Simulation summary

m-ZrO₂, substitutional N impurity at the O site (NO), charge 0, spin 1/2, on the O site with 3 Zr at a mean 2.09 Å, about C1 symmetry, nucleus: Zr with 6 O at 2.05 to 2.27 Å and 1 N at 2.12 Å, 2.12 Å from the atom with the most spin; HSE06 (remark: this charge is never the stable one; the isotropic part lacks core polarization); ⁹¹Zr anisotropic hyperfine coupling constant b (A∥ = a + 2b): -0.92 MHz
HfZrO₄ (Pc, #7), complex of the O vacancy and a substitutional C impurity at the O site (VO–CO), polar orthorhombic phase, Hf and Zr in alternate (001) planes, charge +1, spin 1/2, on the O site with 2 Hf and 2 Zr at a mean 2.19 Å and the O site with 2 Hf and 2 Zr at a mean 2.19 Å, about C1 symmetry, nucleus: Zr with 6 O at 2.06 to 2.37 Å and 1 C at 2.45 Å, 2.45 Å from the atom with the most spin; PBEsol on HSE06 geometries (remark: this charge is never the stable one; the isotropic part lacks core polarization); ⁹¹Zr anisotropic hyperfine coupling constant b (A∥ = a + 2b): -7.35 MHz